1. Σ5 (310)[001] symmetric tilt coincidence-site-lattice boundary in CsCl-type IrAl with Mn occupying the Ir site, X_Ir substitutional at the GB, distance to GB plane 1.3 Å, one X atom per 0.85 nm²: r2SCAN (remark: not checked against measurements) energy of the segregated solute minus that of the solute on a substitutional site in bulk IrAl -0.17 eV
2. Cl substituting for Al at the metastable form of the coincidence interface of IrAl(110) with O-terminated α-quartz SiO2(0001), one solute atom per 1.27 nm², with SiO2 strained 1.4% and -0.6% to fit a 10:6 surface-cell match at 0° rotation: PBEsol (remark: not checked against measurements; an idealized interface, with no sites tried inside the SiO2; the partner has distorted; the clean interface may be only metastable; the solute relaxes over 1 Å off that site) energy of the solute at its most stable segregation site minus that on a substitutional site in bulk IrAl -3.33 eV